DFT results

gas-phase reaction Al(CH3O)2F + CH3OH → Al(CH3O)3 + HF by ωB97X-D3(BJ) -> length of the newly formed Al–O bond in the first product 1.68 Å, MBO(Al–O) for the new bond in the first product 1.18, Hirshfeld partial charge on the Al atom of the first product 0.71 e, new H–F bond length in the second product 0.93 Å, BO_Mayer(H–F) of the new bond in product 2 0.97
prereaction complex for the ligand exchange SiH(OCH3)3(g) + AlH3(g) → SiH2(OCH3)2(g) + AlH2(CH3O)(g), singlet spin state by ωB97X-D3(BJ) -> Al-O internuclear distance for the bond formed in going from reactants to products 1.97 Å, Mayer bond order of the Al–O bond formed in the reaction 0.44